At the WC level, CaMnF₆ (R3̄) (+0.5% biaxial strain in the (0001) plane) shows a highest spin moment of any atom of 2.651 Bohr magnetons.